DFT results

Within GGA-PBE, NbOSe (space group Cmmm) is found to have a unit-cell parameter a of 6.774 Å, a b lattice parameter of 9.187 Å, a length of lattice vector c of 3.246 Å, a ρ of 6.177 g/cm³ and a nearest-neighbor distance averaged over all atoms of 2.240 Å.
Within GGA-PBE, Pr₆Ni₃Sn₁₄ (space group Pmm2) is found to have a unit-cell parameter a of 4.596 Å, a b lattice parameter of 4.607 Å and a length of lattice vector c of 27.59 Å.